First-principles data

| formula | symmetry | system | theory | remark | result |
|---|---|---|---|---|---|
| MgScAlO4 | P2/m | - | HSE06 | - | calculated smallest direct gap 5.93 eV |
| Gd3AlS6 | Cmc21 | - | r²SCAN | - | formation enthalpy -2.10 eV per atom |
| cubic In5Se8 (indium selenide) | F-43m, no. 216 | - | r²SCAN | - | bulk modulus B 44 GPa |
| tetragonal ScHf4N4 (scandium hafnium nitride) | I4/m, no. 87 | - | r²SCAN | - | magnetic moment per atom 0.00 μB/atom |
| YHfF7 | P21 | - | r2SCAN0 | - | optical dielectric constant 2.07; frequency of the lowest Γ-point optical mode 37 1/cm; highest phonon frequency at Γ with the non-analytical term correction 660 1/cm |
| orthorhombic CsCu5S3 | - | - | r²SCAN | - | ρ 5.39 g/cm³; energy above the convex hull of competing phases 11 meV atom⁻¹; cohesive energy 3.70 eV per atom |
| TaMoB2 | Amm2 | - | r²SCAN | - | modulus of rigidity 210 GPa; Young's modulus 514 GPa |
| rhombohedral Au4Cd10As (gold cadmium arsenide) | R-3m, no. 166 | - | r²SCAN | - | magnetic moment per atom 0.00 μB/atom |
| tetragonal AgCu2SbS4 | I-4, no. 82 | temperature: 300 | r2SCAN+rVV10 | without scattering by electrons | largest eigenvalue of κ_lat (r2SCAN, phonon BTE, T = 300 K) 1.72 W/m·K; average lattice thermal conductivity κL at 300 K without isotope scattering (Boltzmann transport equation, r2SCAN) 1.68 W/m·K; κph,a (300 K, r2SCAN BTE) 1.72 W/m·K; BTE-calculated b-direction phonon thermal conductivity κph at 300 K in r2SCAN 1.72 W/m·K; lattice contribution to the c-axis thermal conductivity at 300 K from Boltzmann transport theory at the r2SCAN level 1.59 W/m·K |
| hexagonal HoBr2F | P6_3/mmc, no. 194 | - | HSE06 | 4f levels left out | calculated E_gap 5.06 eV |
| monoclinic Ca2LaTaO6 (calcium lanthanum tantalum oxide) | Pc, no. 7 | - | r2SCANh | - | calculated E_gap 5.51 eV |
| alpha-sodium metavanadate | C2/c, no. 15 | - | Boltzmann equation in r2SCAN | - | coherence fraction κC/(κP + κC) at 300 K from r2SCAN BTE calculations 33.05 %; highest-to-lowest directional ratio of lattice thermal conductivity κl at 300 K obtained by solving the BTE with r2SCAN force constants 2.71; κ_lat along the lowest-conductivity axis (T = 300 K, r²SCAN) 0.98 W/m·K; average phonon linewidth-to-frequency ratio at 300 K from the Boltzmann transport equation with r2SCAN 7.73 %; average lattice thermal conductivity at 300 K from the Boltzmann transport equation with r2SCAN 1.55 W/m·K |